DFT results

Q: What does r2SCAN+rVV10 give for V8N(100) on a PrHg(100) substrate?
A: The ideal work of separation (W_sep) is 2.92 J m-2, the shortest film–substrate distance is 2.82 Å and the contact potential difference is 1.83 eV.

Task: estimate the r2SCAN+rVV10 with HSE06 band edges result for Pb2ZrTiO6(110) [perovskite (100)] grown on ZnAl2O4(100).
Answer: valence band step from ZnAl2O4 to Pb2ZrTiO6 0.80 eV

Task: estimate the r2SCAN+rVV10 result for K2PtS2(001) on a SiC(100) [F-43m] substrate.
Answer: ideal work of separation (W_sep) 1.00 J m-2 and shortest film–substrate distance 2.78 Å

Task: estimate the r2SCAN with HSE06 band edges result for the IrO2/diamond(111) interface (remark: this method failed its lab check).
Answer: n-type Schottky barrier 4.28 eV and p-type Schottky barrier 1.02 eV